First-principles data

Li4MnU3Se8 [R-3m] was studied in r2SCAN, where its Mn 3d PDOS at EF (states/eV/Mn atom) equals 0.047, its U 6d PDOS at EF (states/eV/U atom) equals 0.15, its U 5f PDOS at EF (states/eV/U atom) equals 0.68 and its Se 4p PDOS at EF (states/eV/Se atom) equals 0.052. Within r2SCAN, Pd6Ag3Ga [P21/m] is found to have a Pd 4d PDOS at EF (states/eV/Pd atom) of 0.48, an Ag 4d PDOS at EF (states/eV/Ag atom) of 0.076, a Ga 4s PDOS at EF (states/eV/Ga atom) of 0.11 and a Ga 4p PDOS at EF (states/eV/Ga atom) of 0.23. Within r2SCAN, V6WGe [Pm-3] is found to have a V 3d PDOS at EF (states/eV/V atom) of 0.75, a W 5d PDOS at EF (states/eV/W atom) of 0.50, a Ge 4s PDOS at EF (states/eV/Ge atom) of 0.009 and a Ge 4p PDOS at EF (states/eV/Ge atom) of 0.043. Ag5Zn6Al [Immm] was studied in r2SCAN, where its Ag 4d PDOS at EF (states/eV/Ag atom) equals 0.036, its Zn 3d PDOS at EF (states/eV/Zn atom) equals 0.006 and its Al 3p PDOS at EF (states/eV/Al atom) equals 0.40. Chevrel phase EuMo6S8 was studied in r2SCAN, where its Eu 5d PDOS at EF (states/eV/Eu atom) equals 0.13, its Eu 4f PDOS at EF (states/eV/Eu atom) equals 3.08, its Mo 4d PDOS at EF (states/eV/Mo atom) equals 0.85 and its S 3p PDOS at EF (states/eV/S atom) equals 0.27. Y2Mg2Pd3 [C2/m] was studied in r2SCAN, where its Y 4d PDOS at EF (states/eV/Y atom) equals 1.00 and its Pd 4d PDOS at EF (states/eV/Pd atom) equals 0.13. Within r2SCAN, CaAu2Sn [P63/mmc] is found to have a Ca 3d PDOS at EF (states/eV/Ca atom) of 0.40, an Au 5d PDOS at EF (states/eV/Au atom) of 0.11, a Sn 5s PDOS at EF (states/eV/Sn atom) of 0.058 and a Sn 5p PDOS at EF (states/eV/Sn atom) of 0.79. Within r2SCAN, La2SiBC [P21/m] is found to have a La 5d PDOS at EF (states/eV/La atom) of 0.83, a La 4f PDOS at EF (states/eV/La atom) of 0.082, a Si 3p PDOS at EF (states/eV/Si atom) of 0.29, a B 2p PDOS at EF (states/eV/B atom) of 0.18 and a C 2p PDOS at EF (states/eV/C atom) of 0.28. Y6AlBi2 [P-62m] was studied in r²SCAN+rVV10, where its Y 4d PDOS at EF (states/eV/Y atom) equals 0.84, its Al 3p PDOS at EF (states/eV/Al atom) equals 0.21, its Bi 6s PDOS at EF (states/eV/Bi atom) equals 0.005 and its Bi 6p PDOS at EF (states/eV/Bi atom) equals 0.067. V4CrAl3 [Pmmm] was studied in r2SCAN, where its V 3d PDOS at EF (states/eV/V atom) equals 0.80, its Cr 3d PDOS at EF (states/eV/Cr atom) equals 0.83 and its Al 3p PDOS at EF (states/eV/Al atom) equals 0.16. Within r²SCAN+rVV10, BaSc2As2 [I4/mmm] is found to have a Ba 5d PDOS at EF (states/eV/Ba atom) of 0.25, a Sc 3d PDOS at EF (states/eV/Sc atom) of 0.69, an As 4s PDOS at EF (states/eV/As atom) of 0.004 and an As 4p PDOS at EF (states/eV/As atom) of 0.053. Within r2SCAN, SrRhPtSn2 [P4/nmm] is found to have a Sr 4d PDOS at EF (states/eV/Sr atom) of 0.39, a Rh 4d PDOS at EF (states/eV/Rh atom) of 0.34, a Pt 5d PDOS at EF (states/eV/Pt atom) of 0.23, a Sn 5s PDOS at EF (states/eV/Sn atom) of 0.038 and a Sn 5p PDOS at EF (states/eV/Sn atom) of 0.39.